Cl-terminated Si(111) (one Cl per surface Si atom), one impact of a neutral 50 eV Ar atom, incident along the normal, aimed at a point 0.1 Å from the highest Si atom, on a line that passes 0.10 Å from Cl 2.1 Å above the top and 0.10 Å from Si at the top, slab at 0 K by r2SCAN molecular dynamics (remark: the slab is thin for this impact; one trajectory, not a mean) => kinetic energy of the atoms that stay (at the run's end, after 328 fs) 3.88 eV, gain in potential energy (at the run's end, after 328 fs) 12.92 eV, energy carried off by the damping that stands for the surrounding solid (at the run's end, after 328 fs) 31.56 eV
W(110) with 7.1 nm⁻² of Cl added to the clean surface, one impact of a neutral 25 eV Ar atom, incident along the normal, aimed at a point 0.1 Å from the highest atom, which is Cl, on a line that passes 0.08 Å from Cl 1.9 Å above the top and 1.30 Å from W 0.1 Å below the top, slab at 0 K by r2SCAN molecular dynamics (remark: one trajectory, not a mean) => kinetic energy of the atoms that stay (at the run's end, after 459 fs) 7.27 eV, gain in potential energy (at the run's end, after 459 fs) 8.01 eV, energy carried off by the damping that stands for the surrounding solid (at the run's end, after 459 fs) 8.01 eV
adsorbate-free Mo(110), one impact of a neutral 25 eV Ar atom, incident along the normal, aimed at a point 0.1 Å from the highest Mo atom, on a line that passes 0.10 Å from Mo at the top and 1.47 Å from Mo 2.1 Å below the top, slab at 0 K by r2SCAN molecular dynamics (remark: one trajectory, not a mean) => kinetic energy of the atoms that stay (at the run's end, after 367 fs) 4.45 eV, gain in potential energy (at the run's end, after 367 fs) 8.70 eV, energy carried off by the damping that stands for the surrounding solid (at the run's end, after 367 fs) 5.66 eV
dimerized Ge(100) (2×1) with a single Cl chemisorbed on every dimer atom, one impact of a neutral 50 eV Ar atom, incident along the normal, aimed at a point 0.1 Å from the middle of the widest gap between the top atoms, on a line that passes 0.09 Å from Ge 2.6 Å below the top and 1.91 Å from Ge 4.0 Å below the top, slab at 0 K by r2SCAN molecular dynamics (remark: the slab is thin for this impact; one trajectory, not a mean) => kinetic energy of the atoms that stay (at the run's end, after 366 fs) 4.64 eV, gain in potential energy (at the run's end, after 366 fs) 11.66 eV, energy carried off by the damping that stands for the surrounding solid (at the run's end, after 366 fs) 4.21 eV
α-cristobalite SiO2(101), 2.4 nm⁻² OSiMe3 + 2.4 nm⁻² OH, one impact of a neutral 25 eV Ar atom, incident along the normal, aimed at a point 0.1 Å from the highest Si atom, on a line that passes 0.87 Å from H 2.2 Å above the top and 1.28 Å from C 1.2 Å above the top, slab at 0 K by r2SCAN molecular dynamics (remark: the total energy wasn't well conserved; one trajectory, not a mean) => kinetic energy of the atoms that stay (at the run's end, after 403 fs) 3.95 eV, gain in potential energy (at the run's end, after 403 fs) 9.67 eV, energy carried off by the damping that stands for the surrounding solid (at the run's end, after 403 fs) 9.65 eV